Calculated properties

* Ag3NO4 in P-43m: r2SCAN mean atomic volume 13 Å3/atom